How well do first-principles methods describe PrNi9In2 (P4/mbm)?

Lattice constant c
- calculated, PBE: 4.874 Å
- measured: 4.871 Å (YNi9In2 type)

Lattice constant a
- calculated, PBE: 8.279 Å
- measured: 8.275 Å (YNi9In2 type)